[transition-state theory on optB88-vdW//r2SCAN+rVV10] bare Cu(111), RuO4 adsorbed on a full inhibitor layer of HCOOH (bound by HCOOH → CHO2* + ½ H2; 6.7 per nm²), less one molecule per cell,, 1.48 nm² cell (remark: not checked against measurements; with estimated vibrations): Arrhenius activation energy of molecular desorption (250 °C) = 1.90 eV, log10 of the rate constant of molecular desorption in s⁻¹ (150 °C) = -5.7, log10 of the rate constant of molecular desorption in s⁻¹ (250 °C) = -1.3, log10 of the rate constant of molecular desorption in s⁻¹ (350 °C) = 1.6
[harmonic transition-state theory on rev-vdW-DF2] reaction ring-C6* → chain-C6* on Al-terminated θ-CuAl2(001), chain-C6: a chain of bare carbon atoms, ring-C6: a ring of bare carbon atoms (remark: this method missed its lab check on barriers): log10 of the backward rate constant in s⁻¹ (300 °C) = -6.1
[LAK on r2SCAN geometries] non-crystalline Ga-Zn oxide of metal composition Ga:Zn = 5:1, Ga atom (neighbours O at 1.86, 1.88 and 1.88 Å; H at 1.71 Å; nearest metal Ga at 2.74 Å; 1.57 Å from the defect) at an O vacancy holding one H (charge 0; as H on metal; the missing O was bonded to 3 Ga; nearest metals Ga at 1.6 Å, Ga at 1.8 Å, Ga at 2.0 Å, Ga at 3.5 Å and Ga at 3.5 Å) (remark: not checked against measurements; a learned potential made the glass; the structure isn't a minimum in HSE06; the isotropic part lacks core polarization; this form is never the stable one in HSE06): isotropic ⁶⁹Ga hyperfine coupling = 310 MHz, principal ⁶⁹Ga hyperfine value (smallest in size) = 271 MHz, principal ⁶⁹Ga hyperfine value (middle in size) = 272 MHz, principal ⁶⁹Ga hyperfine value (largest in size) = 385 MHz
[RPBE on r2SCAN+rVV10 geometries] (0001)-oriented wurtzite Ga0.67Sc0.33N between short-circuited tantalum-terminated TaN(111) electrodes, single-domain film 8 cation planes thick, less abundant cation ordered in zigzag chains, TaN in the rock-salt structure strained to match the film (remark: the same calculation in HSE06 missed its lab check; the electrode is strained by up to 6.5%; an interface reacted): electron barrier (interface that the polarization points away from) = 1.62 eV, electron barrier (interface that the polarization points toward) = 0.94 eV, hole barrier (interface that the polarization points away from) = 1.51 eV, hole barrier (interface that the polarization points toward) = 2.19 eV
[r2SCAN with spin–orbit coupling + Boltzmann transport with a constant mean free path] D019 Rh3Mo (P63/mmc), geometry optimized at the r²SCAN level (remark: the same calculation in r2SCAN missed its lab check): ordinary weak-field Hall coefficient at 295 K (negative if electron-like) (field along a) = 0.297 ×10⁻¹⁰ m³/C, ordinary weak-field Hall coefficient at 295 K (negative if electron-like) (field along c) = 2.16 ×10⁻¹⁰ m³/C, ordinary weak-field Hall coefficient at 295 K (negative if electron-like) (averaged over directions) = 0.919 ×10⁻¹⁰ m³/C
[detailed balance with unit sticking on rev-vdW-DF2] SiH2F2 adsorbed on the Si-terminated CoSi2(111) surface (remark: this method missed its lab check on binding energies): log10 of the desorption rate constant in s⁻¹ (200 °C) = 13.2, log10 of the desorption rate constant in s⁻¹ (300 °C) = 13.4, log10 of the desorption rate constant in s⁻¹ (400 °C) = 13.6
[r2SCAN+rVV10] clean (0001) facet of Ru, reaction [C2H5O]* + Ru(PhEt)(Et-chd) → [C2H5O]Ru(PhEt)* + Et-chd (Ru(PhEt)(Et-chd) = (1-ethyl-1,4-cyclohexadiene)(ethylbenzene)ruthenium) at a full inhibitor layer of ethanol (bound by EtOH → C2H5O* + ½ H2; 5.7 per nm²), 1.57 nm² supercell (remark: not checked against measurements): reaction energy (from the separated reactants to the separated products) = 2.40 eV
[HSE06 on r2SCAN geometries] amorphous form of In2O3, In atom (bonded to 5 O at 2.06 to 2.23 Å), undefected host, quenched structure no. 4 (remark: such values missed their lab check, which had only other elements; a learned potential made the glass): quadrupole coupling C_Q of ¹¹⁵In = 131 MHz
[HSE06 + Boltzmann transport with a constant mean free path] Ni13Ga9 (C2/m), r2SCAN structure, axes b < c < a (remark: the same calculation in r2SCAN missed its lab check): apparent carrier density from the size of the mean Hall coefficient at 295 K = 26.0 ×10²² cm⁻³, Hall mobility at 295 K per nm of mean free path = 0.143 cm²/(V s)
[optB88-vdW//rev-vdW-DF2] reaction C6H6* → cyclo[CCHCHCHCHCH]* + H* on Al-terminated γ-TiAl(110) (remark: not checked against measurements): reaction energy (each species adsorbed separately) = 0.23 eV
[r²SCAN] wurtzite Al0.75Sc0.25N doped with 16.7% Ga on the cation sites, (0001) layer biaxially strained by -2%, one Al28Sc12Ga8N48 quasirandom cell, no configurational averaging (remark: not checked against measurements): static permittivity perpendicular to c (at fixed strain) = 9.13, static permittivity along c (at fixed strain) = 11.10
[B2GP-PLYP-D3(BJ)//ωB97X-D3(BJ)] gas-phase dissociative ionization e⁻ + InMe(OH) → InMe⁺ + OH + 2 e⁻ (remark: not checked against measurements): thermochemical threshold energy at 0 K = 9.74 eV